Calculated properties

We ran PBE+D3(BJ) on a 2D form of rhombohedral BiNbC2 (bismuth niobium carbide) (space group R3m) (4L) and found that its mean distance to the nearest neighbour is 2.117 Å, its height between the outermost atoms is 25.11 Å and its mean spacing of the layers is 7.144 Å.
When the (110) face of cubic CsKSnCl6 (cesium potassium tin chloride) (space group F-43m) (7.4 Å thin film) is calculated with PBE, the mean distance to the nearest neighbour is 2.683 Å, the distance between the film's outermost nuclei is 6.829 Å and the shortest distance between two atoms is 2.450 Å.
We ran PBEsol on MnP-type IrSi(001) surface (space group Pnma) (12.5 Å thin film) and found that its mean distance to the nearest neighbour is 2.394 Å, its distance between the film's outermost nuclei is 11.38 Å and its shortest distance between two atoms is 2.377 Å.
We ran r2SCAN on the (001) surface of LiCoAs (space group P4/nmm) (6.1 Å film) and found that its mean distance to the nearest neighbour is 2.436 Å, its distance between the film's outermost nuclei is 3.793 Å and its shortest distance between two atoms is 2.328 Å.
We ran PBEsol on the (100) surface of SrFePdGe2 (space group I-4m2) (4.2 Å film) and found that its mean distance to the nearest neighbour is 2.536 Å, its distance between the film's outermost nuclei is 2.469 Å and its shortest distance between two atoms is 2.390 Å.
We ran PBE on the (0001) surface of Ti3Se4 (space group P63/m) (8.9 Å film) and found that its mean distance to the nearest neighbour is 2.501 Å, its distance between the film's outermost nuclei is 7.946 Å and its shortest distance between two atoms is 2.432 Å.
We ran PBE on orthorhombic CNNbTa(100) surface (space group Imm2) (7.5 Å thin film) and found that its mean distance to the nearest neighbour is 2.142 Å, its distance between the film's outermost nuclei is 5.805 Å and its shortest distance between two atoms is 2.024 Å.
We ran r2SCAN on the (0001) surface of LiZn3 (space group P63/mmc) (8.6 Å film) and found that its mean distance to the nearest neighbour is 2.687 Å, its distance between the film's outermost nuclei is 7.100 Å and its shortest distance between two atoms is 2.681 Å.